Calculated properties

RPBE//rev-vdW-DF2 gives the dissociation of adsorbed HCOOH into adsorbed COOH and H on Mo(321) an activation barrier from the adsorbed reactant of 0.45 eV and an energy of the transition state relative to the gas-phase reactant of -0.62 eV.
optB88-vdW//rev-vdW-DF2 predicts that the reaction Ru(C2H5)Cp(CO)2* → Ru(CH3CH)Cp(CO)2* + H* on Ru(0001) precovered with 1.3 (Cp) per nm² (1.59 nm² cell) (remark: the same calculation in rev-vdW-DF2 missed its lab check on clean surfaces' barriers) has an activation barrier from the adsorbed reactant of 0.41 eV, an energy of the transition state relative to the gas-phase reactant of -2.29 eV and an energy of the transition state less that on the clean surface, both relative to the gas of 0.00 eV.